First-principles data

aminated m-HfO2(001) (3.8 μ-NH2 and 3.8 μ-OH per nm²), inhibitor layer of aniline (bound by aniline + NH2* → C6H6N* + NH3), 1.06 nm² cell by optB88-vdW//r2SCAN+rVV10 (remark: r2SCAN+rVV10 missed its lab check on layers' densities and losses; the slab has a lower form) → θ_sat, until sites run out or further molecules gain over 0.5 eV less than the first 3.8 molecules per nm²
amorphous SiO2 with 4.1 OH per nm², inhibitor layer of methanesulfonic acid (bound by MeSO3H + OH* → CH3SO3* + H2O), 1.45 nm² cell by rev-vdW-DF2//r2SCAN+rVV10 (remark: r2SCAN+rVV10 missed its lab check on layers' densities and losses; one patch of a glass that a learned potential made; the slab has a lower form) → θ_sat, until sites run out or further molecules gain over 0.7 eV less than the first 3.4 molecules per nm²